At the DFT-r2SCAN level, Lu$_{2}$AsBi in #166 (biaxially strained by +2.4% in the (0001) plane) shows a perpendicular strain ε$_{⊥}$ along the (0001) normal of -1.871 %.

According to r2SCAN+rVV10, Mo2SSeTe2 in R3m (-2.4% biaxial strain in the (0001) plane) has a perpendicular strain ε$_{⊥}$ along the (0001) normal of 1.520 %.

At the DFT-r2SCAN level, Zn$_{3}$MoO$_{6}$ in #146 (biaxially strained by +1% in the (0001) plane) shows a perpendicular strain ε$_{⊥}$ along the (0001) normal of -0.118 %.

According to DFT-r2SCAN, W$_{2}$GaC in #160 (biaxially strained by +1.2% in the (0001) plane) has a perpendicular strain ε$_{⊥}$ along the (0001) normal of -1.400 %.

According to DFT-r2SCAN, KAlSbH in #160 (biaxially strained by +1% in the (0001) plane) has a perpendicular strain ε$_{⊥}$ along the (0001) normal of -0.408 %.

At the DFT-r2SCAN level, YGaH$_{6}$ in #166 (biaxially strained by +2% in the (0001) plane) shows a perpendicular strain ε$_{⊥}$ along the (0001) normal of -0.821 %.

According to DFT-r2SCAN, Ba3SrNb2O9 in P-3m1 (-1.2% biaxial strain in the (0001) plane) has a perpendicular strain ε$_{⊥}$ along the (0001) normal of 1.485 %.

According to DFT-r2SCAN, LaZnSi in P-6m2 (+2% biaxial strain in the (0001) plane) has a perpendicular strain ε$_{⊥}$ along the (0001) normal of -1.253 %.

At the DFT-HSE06 level, CaBi$_{2}$O$_{6}$ in #162 (biaxially strained by -0.5% in the (0001) plane) shows a perpendicular strain ε$_{⊥}$ along the (0001) normal of 0.555 %.

At the DFT-r2SCAN level, α-quartz GeO$_{2}$ in #152 (biaxially strained by +3% in the (0001) plane) shows a perpendicular strain ε$_{⊥}$ along the (0001) normal of -1.377 %.

At the DFT-r2SCAN level, LiBiS$_{2}$ in #166 (biaxially strained by +0.75% in the (0001) plane) shows a perpendicular strain ε$_{⊥}$ along the (0001) normal of -0.529 %.

At the DFT-r2SCAN level, Al$_{2}$BPAs$_{2}$ in #156 (biaxially strained by -0.5% in the (0001) plane) shows a perpendicular strain ε$_{⊥}$ along the (0001) normal of 0.210 %.

According to DFT-r2SCAN, ZrHfNbN$_{3}$ in #156 (biaxially strained by -0.75% in the (0001) plane) has a perpendicular strain ε$_{⊥}$ along the (0001) normal of 0.689 %.

At the DFT-r2SCAN level, Fr$_{6}$Se$_{2}$IBr in #187 (biaxially strained by +1% in the (0001) plane) shows a perpendicular strain ε$_{⊥}$ along the (0001) normal of -0.752 %.

At the DFT-r2SCAN level, TiMo$_{2}$Si$_{2}$C$_{5}$ in #160 (biaxially strained by -2% in the (0001) plane) shows a perpendicular strain ε$_{⊥}$ along the (0001) normal of 1.395 %.

At the DFT-r2SCAN level, CdGaSbTe in #160 (biaxially strained by +2.25% in the (0001) plane) shows a perpendicular strain ε$_{⊥}$ along the (0001) normal of -1.277 %.

According to DFT-HSE06, Bi$_{2}$O$_{2}$S in #164 (biaxially strained by +1% in the (0001) plane) has a perpendicular strain ε$_{⊥}$ along the (0001) normal of -0.985 %.

According to r2SCAN+D3(BJ), PdO2 in P63mc (+0.5% biaxial strain in the (0001) plane) has a perpendicular strain ε$_{⊥}$ along the (0001) normal of -0.656 %.

At the DFT-r2SCAN level, ordered MgS$_{0.5}$Te$_{0.5}$ in #160 (biaxially strained by +4.5% in the (0001) plane) shows a perpendicular strain ε$_{⊥}$ along the (0001) normal of -3.087 %.

According to r2SCAN+D3(BJ), AlTe in #166 (biaxially strained by -1.5% in the (0001) plane) has a perpendicular strain ε$_{⊥}$ along the (0001) normal of 0.825 %.

At the DFT-r2SCAN level, InAl3P2As2 in R3m (+2% biaxial strain in the (0001) plane) shows a perpendicular strain ε$_{⊥}$ along the (0001) normal of -0.990 %.

At the DFT-r2SCAN level, LaNiAl$_{4}$Ge$_{2}$ in #166 (biaxially strained by -2% in the (0001) plane) shows a perpendicular strain ε$_{⊥}$ along the (0001) normal of 1.120 %.

According to DFT-HSE06, CsPbBr$_{3}$ in #167 (biaxially strained by -3% in the (0001) plane) has a perpendicular strain ε$_{⊥}$ along the (0001) normal of 4.488 %.

According to DFT-r2SCAN, KInCl$_{3}$ in #146 (biaxially strained by -1% in the (0001) plane) has a perpendicular strain ε$_{⊥}$ along the (0001) normal of 1.883 %.

According to DFT-r2SCAN, TaNb$_{5}$S$_{6}$ in #162 (biaxially strained by +2% in the (0001) plane) has a perpendicular strain ε$_{⊥}$ along the (0001) normal of -1.474 %.

At the DFT-r2SCAN level, GaAl$_{4}$N$_{2}$As$_{3}$ in #160 (biaxially strained by +1.5% in the (0001) plane) shows a perpendicular strain ε$_{⊥}$ along the (0001) normal of -0.702 %.

At the DFT-r2SCAN level, Hf$_{2}$S in #194 (biaxially strained by -1.5% in the (0001) plane) shows a perpendicular strain ε$_{⊥}$ along the (0001) normal of 1.027 %.

According to DFT-r2SCAN, Ba3SrTa2O9 in P-3m1 (+2% biaxial strain in the (0001) plane) has a perpendicular strain ε$_{⊥}$ along the (0001) normal of -2.302 %.

At the DFT-r2SCAN level, CsRbLiInH6 in P3m1 (+1.6% biaxial strain in the (0001) plane) shows a perpendicular strain ε$_{⊥}$ along the (0001) normal of -0.034 %.

At the DFT-r2SCAN level, Sr2CaO3 in P-3m1 (+0.5% biaxial strain in the (0001) plane) shows a perpendicular strain ε$_{⊥}$ along the (0001) normal of -0.323 %.

According to DFT-HSE06, In5Ga2P5As2 in R3m (+0.75% biaxial strain in the (0001) plane) has a perpendicular strain ε$_{⊥}$ along the (0001) normal of -0.392 %.

According to DFT-r2SCAN, SrTiF$_{6}$ in #166 (biaxially strained by -0.75% in the (0001) plane) has a perpendicular strain ε$_{⊥}$ along the (0001) normal of 0.406 %.